{"formula": "ordered Ti2Mo0.5W0.5Al3", "sg": "C2/m", "case": "+1.6% strain along [010], no Poisson relaxation", "xc": "r²SCAN", "wavenumber of the lowest-lying optical phonon at the Brillouin zone centre (negative if imaginary) [cm-1]": 115.4}
{"formula": "CaSnBr4", "sg": "C2/m", "xc": "r2SCAN+rVV10", "wavenumber of the lowest-lying optical phonon at the Brillouin zone centre (negative if imaginary) [cm-1]": 32.18}
{"formula": "Ti5Ir", "sg": "Cmmm", "xc": "HSE06", "wavenumber of the lowest-lying optical phonon at the Brillouin zone centre (negative if imaginary) [cm-1]": 88.69}
{"formula": "Sn4TiS4Se6", "sg": "P3m1", "case": "under an applied pressure of 4 GPa", "xc": "CHGNet 0.3.0+D3(BJ) (machine-learned potential)", "wavenumber of the lowest-lying optical phonon at the Brillouin zone centre (negative if imaginary) [cm-1]": 11.60}
{"formula": "AgZn2AlS4", "sg": "I-42m", "xc": "r²SCAN", "wavenumber of the lowest-lying optical phonon at the Brillouin zone centre (negative if imaginary) [cm-1]": 58.35, "mean κ_lat (T = 300 K) [W m⁻¹ K⁻¹]": 4.619, "lattice thermal conductivity κL along c at 300 K [W m⁻¹ K⁻¹]": 4.158, "direction-averaged lattice contribution to the thermal conductivity at 300 K with every element isotopically pure [W m⁻¹ K⁻¹]": 4.699}
{"formula": "MgPb2I6", "sg": "C2/m", "case": "uniaxially strained by -1.5% along [010]", "xc": "PET-MAD-S 1.6+D3(BJ) (machine-learned potential)", "wavenumber of the lowest-lying optical phonon at the Brillouin zone centre (negative if imaginary) [cm-1]": 17.72}
{"formula": "ordered Cd0.75Zn0.25Se0.75Te0.25", "sg": "Pm", "case": "-1.6% isotropic strain within the (010) plane", "xc": "PET-MAD-S 1.6 (machine-learned potential)", "wavenumber of the lowest-lying optical phonon at the Brillouin zone centre (negative if imaginary) [cm-1]": 32.52}
{"formula": "BaAu2Sn2", "sg": "I4/mmm", "case": "applied [110]–[001] shear of +4.5%", "xc": "HSE06", "wavenumber of the lowest-lying optical phonon at the Brillouin zone centre (negative if imaginary) [cm-1]": 45.58}
{"formula": "monoclinic BaBiO3", "sg": "C2/m", "xc": "r²SCAN", "wavenumber of the lowest-lying optical phonon at the Brillouin zone centre (negative if imaginary) [cm-1]": 53.14}
{"formula": "vacancy-ordered double perovskite Rb2SnCl6", "case": "uniaxially strained by +1% along [001]", "xc": "r²SCAN", "wavenumber of the lowest-lying optical phonon at the Brillouin zone centre (negative if imaginary) [cm-1]": 24.09, "relative permittivity εr (electronic contribution, averaged over directions)": 2.731, "static refractive index n(0) averaged over directions": 1.652, "extraordinary minus ordinary refractive index": 0.000, "lab value": "unstrained Rb2SnCl6 (Fm-3m): refractive index 1.658 (at 589 nm)"}
{"formula": "Cs2PbCl2At2", "sg": "I4/mmm", "xc": "HSE12s", "wavenumber of the lowest-lying optical phonon at the Brillouin zone centre (negative if imaginary) [cm-1]": 20.67}
{"formula": "L12 Ni3Ge", "sg": "Pm-3m", "xc": "PET-OMat-S (machine-learned potential)", "wavenumber of the lowest-lying optical phonon at the Brillouin zone centre (negative if imaginary) [cm-1]": 165.2}
{"formula": "CaAuAgIn", "sg": "F-43m", "xc": "HSE06", "wavenumber of the lowest-lying optical phonon at the Brillouin zone centre (negative if imaginary) [cm-1]": 56.88}
{"formula": "ZrSn2Se6", "sg": "R-3", "xc": "rVV10", "wavenumber of the lowest-lying optical phonon at the Brillouin zone centre (negative if imaginary) [cm-1]": -26.35}
{"formula": "BeZn2CdSe4", "sg": "P-42m", "xc": "MACE-MPA-0 (machine-learned potential)", "wavenumber of the lowest-lying optical phonon at the Brillouin zone centre (negative if imaginary) [cm-1]": 55.85}
{"formula": "Ca2ZnSSe2", "sg": "Cmc21", "xc": "MACE-MPA-0 (machine-learned potential)", "wavenumber of the lowest-lying optical phonon at the Brillouin zone centre (negative if imaginary) [cm-1]": 60.53}